Simulation summary

TASK predicts that Co₂GeS₄ (space group #121) (remark: doubtful) has a hole mass (harmonic mean over directions) of 1.320 m_e.
DFT-PBEsol gives Tl₂PbICl₃ (space group #8) a hole mass (harmonic mean over directions) of 1.043 m_e and a highest zone-centre vibration of the computed cell of 188.8 cm⁻¹.
DFT (LDA) gives RbCsSc₂Se₄ (space group #187) a hole mass (harmonic mean over directions) of 0.433 m_e, a shear modulus (Hill average) of 28.78 GPa, a Young's modulus (Hill average) of 72.02 GPa, an elastic constant C11 of 80.84 GPa and an elastic constant C12 of 29.84 GPa.
PBEsol+D3(BJ) predicts that CaS3 (space group Aea2) has a hole mass (harmonic mean over directions) of 0.554 m_e.
HLE16 gives Y₂VBiO₈ (space group #119) (remark: doubtful) a hole mass (harmonic mean over directions) of 6.256 m_e.
DFT-PBEsol predicts that RbLi₂BiBr₆ (space group #148) has a hole mass (harmonic mean over directions) of 1.819 m_e, a shear modulus (Hill average) of 6.49 GPa, a Young's modulus (Hill average) of 16.59 GPa, an elastic constant C11 of 27.43 GPa, an elastic constant C12 of 8.91 GPa and an elastic constant C13 of 6.11 GPa.
r2SCAN+D3(BJ)-ATM gives NaBi₂TaO₆ (space group #146) a hole mass (harmonic mean over directions) of 2.942 m_e.
r2SCAN+D3(BJ)-ATM gives Cs2AuCuSe2 (space group C2/m) (remark: doubtful) a hole mass (harmonic mean over directions) of 0.448 m_e.
DFT-PBEsol gives Sr₃Zn₂O₅ (space group #71) (remark: doubtful: the gap is so narrow that the bands may be inverted) a hole mass (harmonic mean over directions) of 1.709 m_e.
DFT-PBEsol predicts that CsPbSb (space group #186) has a hole mass (harmonic mean over directions) of 0.314 m_e, a shear modulus (Hill average) of 10.64 GPa, a Young's modulus (Hill average) of 27.09 GPa, an elastic constant C11 of 33.88 GPa and an elastic constant C12 of 15.36 GPa.
r2SCAN+SOC predicts that Mg2HgCd3S3Te3 (space group P31m) has a hole mass (harmonic mean over directions) of 0.319 m_e and an energy of mixing from MgCdSTe and HgCdSTe in the P3m1 structure of 0.518 meV/atom.
r2SCAN+D3(BJ)-ATM predicts that Li₂ScGaS₄ (space group #82) (remark: doubtful) has a hole mass (harmonic mean over directions) of 1.788 m_e.
MS-PBEl gives kesterite Ag₂ZnSiS₄ a hole mass (harmonic mean over directions) of 1.011 m_e.
GAM gives Cs₅AgO₂Te (space group #123) (remark: doubtful) a hole mass (harmonic mean over directions) of 1.877 m_e.
DFT-r2SCAN predicts that TaNb₃Co₄Si₄ (space group #215) (remark: doubtful) has a hole mass (harmonic mean over directions) of 0.578 m_e.
DFT-r2SCAN gives Na2LiGaI4 (space group I4/mmm) a hole mass (harmonic mean over directions) of 0.306 m_e and a highest zone-centre vibration of the computed cell of 188.9 cm⁻¹.